WC predicts that PtCoRuMoSi8 (space group #10) has a density of states within about 0.4 eV of the Fermi level of 0.400 states/eV per atom. r²SCAN predicts that Pb substituting for Sn in AgSnSe2 (space group R-3m) (25% Pb) has a density of states within about 0.4 eV of the Fermi level of 0.296 states/eV per atom. MS2 predicts that C14 ZrAl2 (space group P63/mmc) has a density of states within about 0.4 eV of the Fermi level of 0.347 states/eV per atom. GGA-PBE gives a substitutional Mo impurity at the Fe site (site 2 of 2) in C14 Laves phase Fe2Ti (dopant: Mo, 4.17%) (remark: doubtful: the average over energy may be far from the value at the Fermi level itself, and can even change the other way) a density of states within about 0.4 eV of the Fermi level of 1.150 states/eV per atom. GFN1-xTB (tight binding) gives a neutral Ge-on-Si antisite (next to 1 C) in Si3CGe2 (space group #8) (periodic cell with 30 atoms) a density of states within about 0.4 eV of the Fermi level of 0.071 states/eV per atom. r2SCAN+rVV10 gives GaIn2Te2Se (space group #156) a density of states within about 0.4 eV of the Fermi level of 0.378 states/eV per atom. DFT-LDA gives Mo3WTa3 (space group #160) (ε_biaxial = -2.25%, strain plane (0001)) a density of states within about 0.4 eV of the Fermi level of 0.491 states/eV per atom. PBE+U predicts that MnAg2SiO4 (space group #164) (+3% biaxial strain in the (0001) plane, indexed on the ordered cell) has a density of states within about 0.4 eV of the Fermi level of 0.185 states/eV per atom, a spin polarisation near the Fermi level of 59.03 % and a largest spin moment on one atom of 3.381 μB. rev-vdW-DF2 gives neutral interstitial B in 2H-niobium(IV) sulfide (periodic cell with 24 atoms) a density of states within about 0.4 eV of the Fermi level of 0.473 states/eV per atom. GGA-PBEsol gives Pt2Pd3La (space group #191) a density of states within about 0.4 eV of the Fermi level of 0.728 states/eV per atom and an energy of mixing from LaPd5 and LaPt5 in the P6/mmm structure of 16.90 meV/atom. r²SCAN gives rhombohedral trinickel carbide a density of states within about 0.4 eV of the Fermi level of 0.562 states/eV per atom. GGA-PBEsol gives a substitutional Mo impurity at the Ti site in Ti2HfN3 (space group #164) (dopant: Mo, 12.5%) a density of states within about 0.4 eV of the Fermi level of 0.370 states/eV per atom. LDA+SOC predicts that HfZrSe2Te2 (space group P2/m) has a density of states within about 0.4 eV of the Fermi level of 0.276 states/eV per atom. GGA-PBE predicts that Al6Ag (space group #12) (remark: doubtful) has a density of states within about 0.4 eV of the Fermi level of 0.364 states/eV per atom. GGA-PBEsol gives a neutral Sb-on-Cu antisite in CuSrSb (space group #194) (periodic cell with 24 atoms) a density of states within about 0.4 eV of the Fermi level of 0.160 states/eV per atom. r²SCAN predicts that Pt2Ni2GeSi3 (space group #6) has a density of states within about 0.4 eV of the Fermi level of 0.286 states/eV per atom and an energy of mixing from Ni4GeSi3 and Pt4GeSi3 in the Pm structure of 7.608 meV/atom. GGA-PBE predicts that a neutral Si-on-Ti antisite in Ti2CoNiSi8 (space group Cmmm) (24-atom cell) has a density of states within about 0.4 eV of the Fermi level of 0.424 states/eV per atom. rev-vdW-DF2 gives a neutral Te vacancy (site 6 of 7) in W2Mo2SeTe7 (space group Pm) (24-atom cell) a density of states within about 0.4 eV of the Fermi level of 0.350 states/eV per atom. r²SCAN predicts that palladium monosilicide (space group #198) (remark: doubtful: the average over energy may be far from the value at the Fermi level itself, and can even change the other way) has a density of states within about 0.4 eV of the Fermi level of 0.355 states/eV per atom. PBE+SOC predicts that Li on a lattice site in metallic silver (space group #225) (dopant: Li, 12.5%) has a density of states within about 0.4 eV of the Fermi level of 0.303 states/eV per atom. DFT-LDA gives CuCaP (space group #194) a density of states within about 0.4 eV of the Fermi level of 0.199 states/eV per atom. r²SCAN gives a substitutional Zr impurity at the La site in Al6La (space group #125) (1 of 4 replaced) a density of states within about 0.4 eV of the Fermi level of 0.287 states/eV per atom. optB88-vdW predicts that a substitutional Sb impurity at the Ti site in SnTiSe4 (space group #164) (1 of 4 replaced) has a density of states within about 0.4 eV of the Fermi level of 0.232 states/eV per atom. AM05 gives Ba substituting for La in rock-salt LaP (space group Fm-3m) (1 in 16) (remark: doubtful) a density of states within about 0.4 eV of the Fermi level of 0.244 states/eV per atom. GGA-PBEsol gives a substitutional Bi impurity at the Ge site (7-fold site) in Pt3Ge2 (space group #63) (dopant: Bi, 25%) a density of states within about 0.4 eV of the Fermi level of 0.372 states/eV per atom. r²SCAN gives a neutral Ti vacancy (site 2 of 2) in HfTi3Si8 (space group Amm2) (36-atom cell) a density of states within about 0.4 eV of the Fermi level of 0.248 states/eV per atom. GGA-PBEsol gives a substitutional Ge impurity at the P site (site 1 of 4) in Sn3PtP2 (space group #1) (dopant: Ge, 8.33%) a density of states within about 0.4 eV of the Fermi level of 0.222 states/eV per atom. GGA-PBE gives Hf3As2S3 (space group #189) a density of states within about 0.4 eV of the Fermi level of 0.179 states/eV per atom. r²SCAN gives Si3C (space group #166) a density of states within about 0.4 eV of the Fermi level of 0.135 states/eV per atom. GGA-PBE predicts that a neutral vacancy on the Sr sublattice in β-strontium disilicide (space group #141) (periodic cell with 30 atoms) has a density of states within about 0.4 eV of the Fermi level of 0.368 states/eV per atom. r2SCAN+rVV10 predicts that Ni2ThB2C (space group #139) has a density of states within about 0.4 eV of the Fermi level of 0.491 states/eV per atom. BLYP gives Ni2Pd2PtCoFe6 (space group #8) a density of states within about 0.4 eV of the Fermi level of 0.853 states/eV per atom, a spin polarisation near the Fermi level of -39.86 % and a largest spin moment on one atom of 2.726 μB.